DFT results

When Al₄Ga₃InO₁₂ (R3, no. 146) is calculated with AM05 (remark: doubtful: it includes the strain energy of another functional's geometry), the mixing enthalpy with respect to R3c GaAlO₃ and R3c InAlO₃ is 15.04 meV atom⁻¹.